Calculated properties

| crystal | system | method | remark | result |
|---|---|---|---|---|
| gaseous Ge(NHMe)4 | name: tetrakis(methylamino)germane | ωB97M-V//ωB97X-D3(BJ) | not checked against measurements | vertical ionization energy 8.27 eV; adiabatic ionization energy 7.71 eV |
| gaseous Zr(CH2tBu)Cl3 | name: trichloro(neopentyl)zirconium | r2SCAN-D4//ωB97X-D3(BJ) | not checked against measurements | vertical ionization energy 9.22 eV; adiabatic ionization energy (the cation is rearranged) 8.42 eV; vertical electron affinity 0.60 eV; adiabatic electron affinity 1.17 eV; anion vertical detachment energy 1.64 eV |
| gaseous SiClBrI2 | name: bromochlorodiiodosilane | CCSD(T)//ωB97X-D3(BJ) | - | vertical ionization energy 9.68 eV |
| gaseous Mo(O)Et | name: ethyloxomolybdenum | B2GP-PLYP-D3(BJ)//ωB97X-D3(BJ) | not checked against measurements | vertical ionization energy 7.20 eV |
| gaseous Hf(NMe2)3(NEtMe) | name: tris(dimethylamido)(ethylmethylamido)hafnium | r2SCAN-D4//ωB97X-D3(BJ) | not checked against measurements | vertical ionization energy 6.77 eV; adiabatic ionization energy 6.56 eV |
| gaseous Ta(NH2)5 | name: pentaamidotantalum | r2SCAN-D4//ωB97X-D3(BJ) | not checked against measurements | vertical ionization energy 7.74 eV; adiabatic ionization energy 7.36 eV; adiabatic electron affinity -0.17 eV; anion vertical detachment energy 0.36 eV |
| gaseous HNO3 | name: nitric acid | CCSD(T)//ωB97X-D3(BJ) | - | vertical ionization energy 12.53 eV |
| gaseous MoO(acac) | name: (acetylacetonato)oxomolybdenum | PBE0-D3(BJ)//ωB97X-D3(BJ) | not checked against measurements; a ground state's spin is unsure | vertical ionization energy 6.54 eV; adiabatic ionization energy 6.46 eV; vertical electron affinity 0.80 eV; adiabatic electron affinity 0.98 eV |
| gaseous Ti(MeCp)Br3 | name: tribromo(methylcyclopentadienyl)titanium | B2GP-PLYP-D3(BJ)//ωB97X-D3(BJ) | not checked against measurements | vertical ionization energy 9.06 eV; adiabatic ionization energy 8.79 eV; vertical electron affinity 1.48 eV; adiabatic electron affinity 1.93 eV; anion vertical detachment energy 2.14 eV |
| gaseous H2NO | name: aminoxyl radical | r2SCAN-D4//ωB97X-D3(BJ) | not checked against measurements | vertical ionization energy 9.80 eV; adiabatic ionization energy 9.40 eV; adiabatic electron affinity -0.06 eV; anion vertical detachment energy 0.48 eV |
| gaseous ZrF4(thf) | name: tetrafluoro(tetrahydrofuran)zirconium | B2GP-PLYP-D3(BJ)//ωB97X-D3(BJ) | not checked against measurements | vertical ionization energy 11.23 eV; adiabatic ionization energy (the cation is in loosely held pieces) 10.11 eV |
| gaseous SnCpCl3 | name: trichloro(cyclopentadienyl)tin | PBE0-D3(BJ)//ωB97X-D3(BJ) | not checked against measurements | vertical ionization energy 8.88 eV; adiabatic ionization energy 8.42 eV; vertical electron affinity 0.88 eV; adiabatic electron affinity 2.11 eV; anion vertical detachment energy 3.35 eV |